Calculations on P substituting for Se in HfSe2 (P-3m1) (under -3% of biaxial strain in the (0001) plane, 12.5% P) with PBE+D3(BJ) yield a calculated gap between filled and empty levels of 0.000 eV.
Calculations on the (010) surface of Ga5P4As (Cm) (5.8 Å film) with DFT-PBEsol yield a mean distance to the nearest neighbour of 2.347 Å, a distance between the film's outermost nuclei of 4.485 Å and a shortest distance between two atoms of 2.320 Å.
With DFT-PBEsol, we obtain for Li_i⁰ in c-Si (32-atom simulation cell) a largest shift of a host atom of 0.087 Å.
With BLYP, we obtain for O substituting for N in a sheet of BN (1 in 16) (remark: doubtful: the moment doesn't fit the electron count, so bands are partly filled on this k-mesh) a net spin moment of the cell of 0.569 μB and a largest spin moment on one atom of 0.019 μB.